Simulation summary

With HISS, we obtain for Mg on Zn's site next to a vacancy of O in wurtzite ZnO (P63mc) (net spin 0 μB at charge +2 and 1 μB at charge +1) (remark: one charge is never the lowest (negative U); the pair isn't bound at some charges) a mass-weighted displacement ΔQ between the charge states (+2/+1) of 5.75 amu^½ Å and a largest displacement of an atom between the charge states (+2/+1) of 0.44 Å.